formula	symmetry	case	functional	remark	result
monoclinic zirconium oxide	P2_1/c	Hg_{Zr} defect, charge -1, spin 1/2, about C1 symmetry, nucleus: O with 2 Zr at 2.01 to 2.10 Å and 1 Hg at 2.12 Å, 2.69 Å from the atom with the most spin	HSE06	this charge is never the stable one	¹⁷O hyperfine coupling (A_xx + A_yy + A_zz)/3 -51.4 MHz; ¹⁷O anisotropic hfi parameter (A∥ − a)/2 -32.6 MHz; oxygen-17 quadrupole coupling constant (QCC) -5.57 MHz; nuclear quadrupole coupling asymmetry η 0.19; local spin population from Voronoi analysis 0.192 electrons; net s-electron spin within the atom's projector augmented-wave sphere 0.008 electrons
monoclinic hafnium dioxide	-	Cu_{i}–Y_{Hf} center, charge -1, spin 1/2, about C1 symmetry, nucleus: O with 1 Cu at 1.97 Å and 3 Hf at 2.12 to 2.16 Å, 1.97 Å from the atom with the most spin	r2SCAN on HSE06 geometries	this charge is never the stable one; in a test radical the isotropic part was over 25% off the all-electron value	¹⁷O hyperfine coupling (A_xx + A_yy + A_zz)/3 -35.3 MHz; ¹⁷O anisotropic hfi parameter (A∥ − a)/2 -12.5 MHz
α-aluminium oxide	-	Ag_{Al} defect, charge 0, spin 1, about C3 symmetry, nucleus: O with 4 Al at 1.84 to 2.00 Å, 4.2 Å from the atom with the most spin, mean of 3 alike	HSE06	-	¹⁷O hyperfine coupling (A_xx + A_yy + A_zz)/3 -2.61 MHz; ¹⁷O anisotropic hfi parameter (A∥ − a)/2 -1.11 MHz; oxygen-17 quadrupole coupling constant (QCC) 2.20 MHz; nuclear quadrupole coupling asymmetry η 0.79; local spin population from Voronoi analysis 0.012 electrons; net s-electron spin within the atom's projector augmented-wave sphere 0.001 electrons
alpha-quartz germanium oxide	-	Y_{Ge}–F_{O} center, charge -1, spin 1/2, about C1 symmetry, nucleus: O with 2 Ge at 1.74 to 1.77 Å, 3.41 Å from the atom with the most spin	HSE06	this charge is never the stable one	¹⁷O hyperfine coupling (A_xx + A_yy + A_zz)/3 -13.2 MHz; ¹⁷O anisotropic hfi parameter (A∥ − a)/2 -0.92 MHz; oxygen-17 quadrupole coupling constant (QCC) -7.31 MHz; nuclear quadrupole coupling asymmetry η 0.67; local spin population from Voronoi analysis 0.017 electrons; net s-electron spin within the atom's projector augmented-wave sphere 0.002 electrons
ordered Hf0.5Zr0.5O2	Pc	Mn_{Hf} defect, polar orthorhombic phase, Hf and Zr in alternate (001) planes, charge 0, spin 3/2, about C1 symmetry, nucleus: O with 1 Mn at 1.85 Å and 2 Zr at 2.06 to 2.23 Å, 1.85 Å from the atom with the most spin	PBEsol on HSE06 geometries	-	¹⁷O hyperfine coupling (A_xx + A_yy + A_zz)/3 -1.67 MHz; ¹⁷O anisotropic hfi parameter (A∥ − a)/2 3.87 MHz; oxygen-17 quadrupole coupling constant (QCC) -4.48 MHz; local spin population from Voronoi analysis 0.050 electrons
zircon-type hafnium orthosilicate	-	H_{i}–Ti_{Hf} center, charge 0, spin 1/2, about C1 symmetry, nucleus: O with 1 Si at 1.61 Å, 1 Ti at 2.03 Å and 1 Hf at 2.20 Å, 2.03 Å from the atom with the most spin	HSE06	-	¹⁷O hyperfine coupling (A_xx + A_yy + A_zz)/3 5.76 MHz; ¹⁷O anisotropic hfi parameter (A∥ − a)/2 -2.62 MHz; oxygen-17 quadrupole coupling constant (QCC) 3.17 MHz; nuclear quadrupole coupling asymmetry η 0.89; local spin population from Voronoi analysis 0.022 electrons; net s-electron spin within the atom's projector augmented-wave sphere -0.001 electrons